Computed values

Task: estimate the hybrid DFT (HSE06) result for C on O's site near the interface of amorphous Al2O3 on amorphous In3GaZn2O8 (5.3 Å into the amorphous In3GaZn2O8 from interface 1) (remark: one site in one model; one charge is only metastable; the glass itself may hold the carrier; includes a wider rearrangement of the stack; an unsure charge correction; this method missed its lab check).
Answer: transition level above valence band of amorphous In3GaZn2O8 (+6/+4) 2.74 eV